Computed values

According to HSE06, interstitial H next to interstitial H in monoclinic ZrO2 [P21/c] (charge -1, spin 1/2, about C1 symmetry, nucleus: Zr with 7 O at 2.06 to 2.28 Å, 3.32 Å from the atom with the most spin) (remark: hardly checked against measurements for such a metal; this charge is never the stable one; much of the isotropic part may be the PAW potential's error; the isotropic part is numerically unsure by about 3 MHz; the orbital term is left out, and may be large; the isotropic part lacks core polarization) has a principal ⁹¹Zr hyperfine value (smallest in size) of 4.66 MHz, a principal ⁹¹Zr hyperfine value (middle in size) of 7.76 MHz and a principal ⁹¹Zr hyperfine value (largest in size) of 8.84 MHz.